Cu2PdSc8 in C2/m | HSE06 | density of states within about 0.4 eV of the Fermi level 0.608 states/eV per atom
LiK5Sb2 in R-3m | PBEsol | volume 36.7 Å³ per atom
ZrHfSc6Mg4 in I4/mmm | PBEsol | bulk modulus 57 GPa
Zn3HgTe4 in Pmm2 | PBEsol | calculated widest gap near the Fermi level 0.587 eV | calculated gap between filled and empty levels 0.587 eV
CdPb3S4 in Imm2 | PBEsol | lowest optical phonon at the zone centre (negative if imaginary) 19.13 cm⁻¹
In3Rh2La3 in C2/m, (010) surface plane, 11.9 Å thick | PET-OMAD-S (machine-learned potential) | surface energy 1.05 J/m²
RbLi2InCl6 in R-3, (11-20) surface, 12.7 Å film | r2SCAN+rVV10 | ionization energy 7.61 eV
Au2CuIn2Sn in R3m | vdW-DF-cx | density of states within about 0.4 eV of the Fermi level 0.354 states/eV per atom
Ta3MoAs4P4 in Cm, W substituting for Ta (next to 5 As, 3 P and 3 Ta), 1 in 9 | r2SCAN | lattice constant a 9.035 Å | lattice constant b 3.360 Å | lattice constant c 13.28 Å | mean distance from the doped site to its 11 nearest neighbours 2.784 Å | change in volume per atom -0.544 %
AuPtCaSr, (110) film, ~8 Å thick, outermost Au replaced by Pd | LDA (remark: doubtful: the k-mesh, or the interpolation on it, may be too coarse) | work function 2.67 eV
GaNi4Ta in C2/m, (010) surface plane, 15.5 Å thick | HSEsol | calculated band gap 0.00 eV
ZnPd2Y3 in P-3m1 | PBEsol | elastic constant C33 135.8 GPa | elastic constant C44 31.71 GPa | Poisson's ratio (Hill average) 0.335 | longitudinal speed of sound in a polycrystal 4.298 km/s | transverse speed of sound in a polycrystal 2.141 km/s | elastic Debye temperature 258.8 K